First-principles data

compound, symmetry, system, functional, result
LaBiO4, "C2/c, No. 15", -, HSE, enthalpy of formation -1.97 eV atom⁻¹
AgZn2O(BO3), "P21/c, No. 14", -, evGW0, calculated band gap 3.81 eV
K2NiF4-type rubidium tetrafluoromanganate(II), -, (001)-oriented surface, "HSE06, as a correction to r2SCAN+U+rVV10", HSE06-calculated ionization energy (IE) 4.67 eV; HSE06 electron affinity of the most stable surface -0.31 eV
Pb7Sn24BTe32, "R3m, No. 160", -, HSEsol, magnetic moment per atom 0.00 μB per atom